{"formula": "Fe₃Co₂Ni₇", "sg": "No. 10", "xc": "DFT-r2SCAN", "average distance d_avg from Fe to the 12 nearest atoms [Å]": 2.487}